Calculated properties

formula	space group	system	method	remark	result
(10$\bar{1}$1) CdLaLiO$_6$Te surface	R3	-	r²SCAN+rVV10	perhaps lowered by a distortion	surface energy σ 1.10 J/m^2
YCuMgO3	R3m	-	r²SCAN	-	volume per atom 14.0 Å³/atom
Mn2NbSi	Fm-3m	j: 0.95, double counting: fixed, bands: pbesol, kelvin: 600	PBEsol+DMFT at 600 K with J = 0.95 eV and a fixed double counting	-	smaller of the magnetic-ion shares of the valence and conduction band edge states in DMFT, taken as 0 when no gap exists or a wide band sets it 0.00 %
Cu$_3$La$_2$NaO$_6$	P4/mmm	-	HSE	-	calculated smallest direct gap 3.48 eV; calculated density 5.80 g/cm³; formation energy with respect to competing phases 90 meV atom⁻¹